DFT results

At the HSE06 ΔSCF on r2SCAN+rVV10 geometries level, a surface Hf atom (bonded to 5 O, and to F of the adsorbate; 1.0 Å below the adsorbate-free surface's top heavy atom) beside the adsorbed product of the step WF5* → WF4* + F* (earlier: WF6 dissociates at its bond to F) on clean (1̄11)-oriented monoclinic HfO₂ surface (surface coverage 0.76 nm⁻²) (remark: its lab check passed, but had no case like this; the product may have lower forms; less sure for a transition metal in a compound) shows a core-level Hf 4f7/2 binding-energy shift (relative to the substrate's own line) of 0.50 eV.